Simulation summary

## Mg3PdPt2Ga3 (space group P-62m)
r2SCAN results
Pd 4d electron count per atom (filled states): 9.3
occupied Pd 4d band centre relative to EF: -3.74 eV
Pt 5d electron count per atom (filled states): 9.3
occupied Pt 5d band centre relative to EF: -3.47 eV
Ga 4s electron count per atom (filled states): 1.4
occupied Ga 4s band centre relative to EF: -6.52 eV

## monoclinic CuZnGe2O6 (space group #15)
r2SCAN+U results
Ge 4p electron count per atom (filled states): 1.0
occupied Ge 4p band centre relative to the VBM: -4.58 eV
O 2p electron count per atom (filled states): 5.1
occupied O 2p band centre relative to the VBM: -2.94 eV

## orthorhombic Y3Co2Ga3 (space group #63)
r2SCAN results
Y 4d electron count per atom (filled states): 2.1
occupied Y 4d band centre relative to EF: -2.01 eV
Co 3d electron count per atom (filled states): 7.8
occupied Co 3d band centre relative to EF: -2.02 eV
Ga 4s electron count per atom (filled states): 1.2
occupied Ga 4s band centre relative to EF: -6.58 eV

## La3Sc2Zn3 (space group Immm)
r2SCAN results
Zn 3d electron count per atom (filled states): 9.9
occupied Zn 3d band centre relative to EF: -7.19 eV

## orthorhombic K2LiScP2 (space group #72)
r2SCAN+rVV10 results
K 3p electron count per atom (filled states): 6.0
occupied K 3p band centre relative to the VBM: -14.46 eV
Sc 3d electron count per atom (filled states): 1.7
P 3p electron count per atom (filled states): 4.5
occupied P 3p band centre relative to the VBM: -1.37 eV

## orthorhombic Mg5InGa6 (space group #71)
r2SCAN results
Ga 4p electron count per atom (filled states): 2.6
occupied Ga 4p band centre relative to EF: -3.25 eV

## EuYAuTe3 (space group Cmcm)
r2SCAN+rVV10 results
Te 5s electron count per atom (filled states): 1.7
occupied Te 5s band centre relative to the VBM: -11.90 eV
Te 5p electron count per atom (filled states): 4.5
occupied Te 5p band centre relative to the VBM: -3.34 eV

## tetragonal BaSrOTe (space group #129)
r2SCAN+rVV10 results
Ba 5p electron count per atom (filled states): 5.9
occupied Ba 5p band centre relative to the VBM: -11.96 eV
O 2p electron count per atom (filled states): 5.4
occupied O 2p band centre relative to the VBM: -1.51 eV
Te 5s electron count per atom (filled states): 1.8
occupied Te 5s band centre relative to the VBM: -9.31 eV